Calculated properties

Within DFT-r2SCAN, a neutral Hf vacancy in HfSnO4 (Cmmm) (Hf-rich) is found to have a formation energy of 17.6 eV.
Neutral v_Te in CuZn2GaTe4 (I-42m) (Te-rich limit) was studied in r2SCAN+rVV10, where its formation energy equals 3.0 eV.